Computed values

InAlO3 [R3] by HSEsol (remark: doubtful: it includes the strain energy of another functional's geometry) → total energy with respect to the R32 configuration with 75% unlike-atom pairs 0.439 meV/atom